{"formula": "ScTi2Be2P2", "sg": "R-3m", "xc": "a learned potential, which relaxed it where DFT didn't", "average atomic volume at the MLIP-relaxed geometry [A^3/atom]": 14.15, "energy of formation from structural optimisation using only a machine-learning force field [eV atom⁻¹]": -0.884, "MLIP hull distance at the MLIP-optimized geometry [meV/atom]": 99}
{"formula": "MgInPO4", "sg": "R-3", "xc": "the Bethe-Salpeter equation (on r2SCAN's bands)", "Eb^BSE (lowest singlet exciton) [eV]": 0.758, "E(first non-dark singlet) − E(S1) [meV]": 187, "E(S1) − E(T1) [meV]": 600.3}
{"formula": "ilmenite-type LiAsO3", "xc": "r²SCAN", "G [GPa]": 53, "E-modulus [GPa]": 137}
{"formula": "MoRe3Al2B4", "sg": "Amm2", "xc": "HSE", "theoretical density [g/cm3]": 12.03}